| Crystal | Space group | System | Theory | Remark | Result |
|---|---|---|---|---|---|
| Y4ZnGa3 | Imm2 | (100) surface, 6.0 Å film | r2SCAN | - | specific surface energy 1.29 J m⁻² |
| PtSnO4 | No. 12 | - | r2SCAN+D3(BJ) | doubtful | effective mass of electrons 2.22 m_e |
| VMoC | P3m1 | neutral Mo vacancy, 27-atom cell | vdW-DF-cx | - | density of electronic states g(E) within roughly 0.4 eV on either side of the Fermi level 0.567 states/eV per atom |
| AgSbS2 (silver antimony disulfide) | No. 62 | (0 1 0)-oriented surface, 9.6 Å film | HSE06 | - | specific surface energy 0.17 J m⁻² |
| Ti2PBi | No. 194 | - | HSE06 | - | density of electronic states g(E) within roughly 0.4 eV on either side of the Fermi level 0.349 states/eV per atom |
| In2PdIrBa | No. 129 | (1 0 0)-oriented surface, 4.7 Å film | r2SCAN+SOC | doubtful | density of electronic states g(E) within roughly 0.2 eV on either side of the Fermi level 0.477 states/eV per atom |
| BaCuSi | P213 | neutral Si vacancy, 24-atom cell | r2SCAN | - | density of electronic states g(E) within roughly 0.4 eV on either side of the Fermi level 0.488 states/eV per atom |
| Ga2ZnCoSc4 | No. 166 | - | PBEsol | - | density of electronic states g(E) within roughly 0.4 eV on either side of the Fermi level 0.566 states/eV per atom; spin polarisation near the Fermi level 4.28 %; largest atomic spin magnetic moment 0.931 μB |
| Ir3Cr | No. 221 | Al_Cr, 1 in 8 | r2SCAN | - | density of electronic states g(E) within roughly 0.4 eV on either side of the Fermi level 0.706 states/eV per atom; spin polarisation near the Fermi level 28.24 %; net spin magnetization integrated over the cell 8.933 μB; largest atomic spin magnetic moment 2.462 μB |
| Co9PdB4P2 | P1 | close pair | SOGGA | doubtful: it includes the strain energy of another functional's geometry | energy of the pair relative to the two isolated defects -0.647 eV |
| Co5Ir | No. 8 | - | SevenNet-0 (machine-learned potential) | - | volume 11.4 Å^3/atom |
| Mg13Co | C2/m | neutral Mg vacancy (site 1 of 5), 28-atom cell | LDA | - | density of electronic states g(E) within roughly 0.4 eV on either side of the Fermi level 0.450 states/eV per atom |